Calculated properties

crystal  symmetry  case  theory  result
SrCaCo(PO₄)₂  P1̄  -  PBEsol+U  highest longitudinal-optic (LO) polar mode frequency 1126 cm-1
SrSO4  P21/c  -  DFT (r2SCAN)  Sr rms displacement from equilibrium along a, ⟨u_a²⟩^(1/2), at 298 K 0.090 angstrom; RMS atomic displacement (Sr, b axis, 298 K) 0.088 angstrom; r.m.s. amplitude of thermal vibration of Sr along the c-axis at T = 298 K 0.087 angstrom; S rms displacement from equilibrium along a, ⟨u_a²⟩^(1/2), at 298 K 0.080 angstrom; RMS atomic displacement (S, b axis, 298 K) 0.081 angstrom; r.m.s. amplitude of thermal vibration of S along the c-axis at T = 298 K 0.080 angstrom
Cs₂NaVCl₆  Fm3̄m  -  hybrid DFT (HSE06)  electronic contribution to the dielectric constant 2.93; RI 1.71; optical anisotropy Δn 0.000; below-gap reflectance 0.069; electronic polarisability 25.2 Å³ per formula unit
BaZn2(BO3)2  P212121  electrons  HSE06 + SOC  peak τ-scaled power factor σS²/τ at room temperature 2.9 ×10¹⁰ W/(m K² s); peak τ-scaled power factor σS²/τ at 600 K 7.9 ×10¹⁰ W/(m K² s); peak τ-scaled power factor σS²/τ at 900 K 14 ×10¹⁰ W/(m K² s)
Sr₂LaSbO₆  P2₁/c  holes  r²SCAN + SOC  Seebeck coefficient at 600 K and a carrier concentration of 1e+18 cm⁻³ 800 uV/K; Seebeck coefficient at 600 K and a carrier concentration of 1e+19 cm⁻³ 601 uV/K; Seebeck coefficient at 600 K and a carrier concentration of 1e+20 cm⁻³ 403 uV/K; Seebeck coefficient at 600 K and a carrier concentration of 1e+21 cm⁻³ 209 uV/K
Ag₂TiTeO₆  R3  -  DFT (r2SCAN)  mean on-site interatomic force constant (IFC) for Ag 47 N/m; mean on-site interatomic force constant (IFC) for Ti 346 N/m; mean on-site interatomic force constant (IFC) for Te 679 N/m; mean on-site interatomic force constant (IFC) for O 209 N/m
RbNa₂BO₃  Pmmn  -  DFT (r2SCAN)  static dielectric constant κ 6
Hf₃ZrO₈  P1̄  holes  r²SCAN + SOC  peak τ-scaled power factor σS²/τ at room temperature 15 ×10¹⁰ W/(m K² s); peak τ-scaled power factor σS²/τ at 600 K 30 ×10¹⁰ W/(m K² s); peak τ-scaled power factor σS²/τ at 900 K 40 ×10¹⁰ W/(m K² s)
calcium magnesium nitride  P3̄m1  -  DFT (r2SCAN)  c_v at 298 K 0.833 J/(g K)
Ca₁₀V₆O₂₅  P6̄  -  DFT (r2SCAN)  P_s 0.0 μC cm⁻²
RbAgTe  P6₃/mmc  at 300 kelvin  r²SCAN+rVV10  50% thermal conductivity accumulation frequency at 100 nm grain size 40 cm-1; 90% thermal conductivity accumulation frequency at 100 nm grain size 73 cm-1
HgCd₂Te₃  Cc  electron carriers  HSE06 + SOC  Seebeck coefficient at room temperature and a carrier concentration of 1e+18 cm⁻³ -159 uV/K; Seebeck coefficient at room temperature and a carrier concentration of 1e+19 cm⁻³ -50 uV/K
AgHg₂InS₄  I4̄2m  holes  HSE06 + SOC  Seebeck coefficient at 900 K and a carrier concentration of 1e+18 cm⁻³ 612 uV/K; Seebeck coefficient at 900 K and a carrier concentration of 1e+19 cm⁻³ 522 uV/K; Seebeck coefficient at 900 K and a carrier concentration of 1e+20 cm⁻³ 328 uV/K; Seebeck coefficient at 900 K and a carrier concentration of 1e+21 cm⁻³ 150 uV/K
Ba4MgSi2N6  Fddd  -  DFT (r2SCAN)  mean phonon frequency ⟨ω⟩ for Ba atoms 97 cm-1; mean phonon frequency ⟨ω⟩ for Mg atoms 300 cm-1; mean phonon frequency ⟨ω⟩ for Si atoms 494 cm-1; mean phonon frequency ⟨ω⟩ for N atoms 461 cm-1
CaLa2O4  Pnma  -  hybrid DFT (HSE06)  electronic contribution to the dielectric constant 3.98; RI 2.00; optical anisotropy Δn 0.064; below-gap reflectance 0.110; electronic polarisability 13.2 Å³ per formula unit
ZnIn₂SnSb₄  I4̄2m  at 600 kelvin  r²SCAN+rVV10  force from third-order IFCs as % of that from second-order IFCs at classical thermal displacements 27; % of heat-carrying phonon scattering from 4ph processes 30; Wigner coherence term as a percentage of total κ_L 3
Sr₂Cu(BO₃)₂  P2₁/c  -  DFT (r2SCAN)  percentage change in lattice constant a for a volume change of 1% 0.67; percentage b-axis strain at 1% volumetric strain -0.01; Δc/c (%) per 1% ΔV/V 0.56
Ba₄Nb₃O₁₀  I4/mmm  -  DFT (r2SCAN)  cell volume per atom 15 Å^3/atom
Nd₂MoO₄(SeO₃)₂  P1̄  at 600 kelvin  DFT (r2SCAN)  median mean free path Λ of thermal energy carriers 11 nm; thermal-conductivity-weighted median phonon group velocity 2.4 km/s; τ_median of heat-conducting phonons 4.6 ps
magnesium chromate  Cmcm  at 600 kelvin  DFT (r2SCAN)  κ_L,a 6.2 W/mK; lattice thermal conductivity along the b axis 4.0 W/mK; lattice thermal conductivity along the c axis 3.5 W/mK
HfBe₅  P6/mmm  electron carriers  HSE06 + SOC  Seebeck coefficient at 900 K and a carrier concentration of 1e+18 cm⁻³ 19 uV/K; Seebeck coefficient at 900 K and a carrier concentration of 1e+19 cm⁻³ 19 uV/K; Seebeck coefficient at 900 K and a carrier concentration of 1e+20 cm⁻³ 18 uV/K; Seebeck coefficient at 900 K and a carrier concentration of 1e+21 cm⁻³ 14 uV/K
NbO2F  Cc  -  DFT (r2SCAN)  Kurtz–Perry effective second-harmonic generation coefficient d_KP 17.6 pm/V; max. d_SHG (all polarizations parallel) 35.9 pm/V; Miller's delta 0.510 pm/V
Ag₂Mg₂TeO₆  C2/m  electron carriers  r²SCAN + SOC  Seebeck coefficient at 600 K and a carrier concentration of 1e+18 cm⁻³ -504 uV/K; Seebeck coefficient at 600 K and a carrier concentration of 1e+19 cm⁻³ -309 uV/K; Seebeck coefficient at 600 K and a carrier concentration of 1e+20 cm⁻³ -133 uV/K
K2TcF6  P-3m1  -  DFT (r2SCAN)  rms atomic displacement of potassium per Cartesian direction at 298 K 0.139 angstrom; rms atomic displacement of technetium per Cartesian direction at 298 K 0.102 angstrom; rms atomic displacement of fluorine per Cartesian direction at 298 K 0.149 angstrom